Simulation summary

| compound | symmetry | functional | remark | total magnetic moment per atom [μ_B/atom] |
|---|---|---|---|---|
| W4BeB4 | Cmcm | r²SCAN | - | 0.00 |
| HfPt4 | P4/m | r²SCAN | - | 0.00 |
| FeSi22O44(AsO4) | P1, #1 | r²SCAN | the magnetic order is undecided | 0.07 |
| BeV2O6 | I41/acd | r²SCAN | - | 0.00 |
| LaBiO2Te | Cmcm, #63 | r2SCAN+rVV10 | - | 0.00 |
| Ag5Ga6O12 | Pmmn | r²SCAN | - | 0.00 |
| hafnium tin sulfide (HfSnS3) | P2_1/m, #11 | r2SCAN+rVV10 | - | 0.00 |
| NbTe2 | Cmc21 | optB86b-vdW | - | 0.00 |
| scandium zirconium oxide (Sc2ZrO5) | Cmcm, #63 | HSE06 | - | 0.00 |
| lanthanum indium selenide (La3In2Se5) | Cmmm, #65 | rev-vdW-DF2 | - | 0.00 |
| CsNaGe2O5 | P21/c | HSE06 | - | 0.00 |
| Gd2YO3BrF2 | P-3m1, #164 | r2SCAN+rVV10 | - | 0.00 |
| CuZn2Si4BN8 | Pmn21 | HSE06 | - | 0.00 |
| Zr3CN2 | P-3m1, #164 | r²SCAN | - | 0.00 |
| Ho3CoI3 | P21/m | r²SCAN | 4f moments left out | 0.00 |
| Nb2MoCN2 | Pmm2, #25 | r²SCAN | - | 0.00 |
| Cu6Ge5O14(CO4) | P1 | r2SCAN+U | - | 0.00 |
| titanium iridium carbide (Ti3Ir2C2) | R-3m, #166 | r²SCAN | - | 0.00 |
| holmium nitride (Ho3N2) | P-3m1, #164 | r2SCAN+D4 | 4f moments left out | 0.00 |
| B2ONH | Pnma, #62 | r2SCAN+rVV10 | - | 0.00 |
| Ca7GdF16 | P-6m2 | r²SCAN | the magnetic order is undecided | 0.28 |
| Y2Te3O12 | Pbcn, #60 | HSE06 | - | 0.00 |
| Lu5Si5O17 | P1, #1 | r²SCAN | - | 0.00 |
| intermetallic Ta3Al | Pm-3n, #223 | GGA-PBEsol | - | 0.00 |
| lanthanum rhodium oxide (La3Rh2O7) | Cmc2_1, #36 | r²SCAN | the magnetic order is undecided | 0.08 |
| MgIn2Se4 (magnesium indium selenide) | I-4, #82 | r²SCAN | - | 0.00 |
| calcium yttrium nickel silicide (CaYNi4Si4) | P4mm, #99 | r²SCAN | - | 0.00 |
| Si16S31 | P1 | r2SCAN+rVV10 | - | 0.00 |
| intermetallic Ir2In2Sn | Pcca, #54 | r²SCAN | - | 0.00 |
| PbBe4HfO7 | F-43m | r²SCAN | - | 0.00 |
| cesium indium aluminum oxide (Cs2InAlO4) | C222_1, #20 | HSE06 | - | 0.00 |
| niobium molybdenum carbide (Nb5MoC6) | Pmma, #51 | r²SCAN | - | 0.00 |